First-principles data

formula & space group & system & functional & remark & result \\
\hline
zincblende SiC & - & +1.2% uniaxial strain along [001] & EDIP (force field) & - & energy difference ΔE with respect to the unstrained lattice 1.489 meV atom⁻¹; applied uniaxial stress (σ > 0 for tension) 3.827 GPa \\
ZrCrCN & R3m & - & DFT (LDA) & not the ground state; doubtful: it includes the strain energy of another functional's geometry & formation energy per atom -0.99 eV per atom \\
ZnCdO2 & P3m1 & +0.5% biaxial strain in the (0001) plane & HSEsol & - & calculated energy band gap 1.34 eV \\
alpha-AlRbF4 & P4/mbm & - & DFT (PBE) & without LO-TO splitting & highest Γ-point phonon frequency 643 cm-1 \\